Calculations on Sn on Ga's site in GaPoBr [P21/c] with DD-RSH-CAM yield a transition level above valence band (+1/0) of 1.54 eV, a transition level below conduction band (+1/0) of 1.10 eV, a transition level above valence band (0/-1) of 1.77 eV and a transition level below conduction band (0/-1) of 0.87 eV.